Calculations on orthorhombic Bi2ZnO5 in Pbca with r2SCAN meta-GGA yield a mass per unit volume of 8.39 g/cm³, a formation energy with respect to competing phases of 33 meV/atom and an E_coh of 3.73 eV/atom.